optB88-vdW//rev-vdW-DF2 gives the reaction HfH(NH2)F* → HfHF* + NH2* on Hf/N-terminated HfN(100) (remark: this method puts whole depositions too far uphill) a reaction energy for separately adsorbed reactants and products of 0.74 eV.
rev-vdW-DF2 gives the decomposition of SiCl₂CH₂CHCH₂* into SiClCH₂CHCH₂* and Cl* over Ni/Si-terminated NiSi(010) (lattice constants ordered b < a < c) (remark: not checked against measurements) a reaction energy for separately adsorbed reactants and products of -0.17 eV.